Computed values

| compound | theory | W_sep [J m⁻²] | shortest interatomic distance across the interface [angstrom] | ΔΦ (Ta2Si relative to Cu) [eV] |
|---|---|---|---|---|
| tetragonal Ta2Si(112)/fcc Cu(111) | r²SCAN+rVV10 | 3.63 | 2.42 | -0.882 |